Simulation summary

r²SCAN predicts that RhZn3 (No. 139) has a ρ × λ (worst axis) of 12.0 ×10⁻¹⁶ Ω m². r²SCAN gives Sc3RhSi3 (No. 12) a ρ × λ (worst axis) of 29.2 ×10⁻¹⁶ Ω m². r²SCAN gives Rh7Zn5B3 (No. 51) a ρ × λ (worst axis) of 56.9 ×10⁻¹⁶ Ω m². r²SCAN gives BaAu3Ga (No. 107) a ρ × λ (worst axis) of 25.7 ×10⁻¹⁶ Ω m².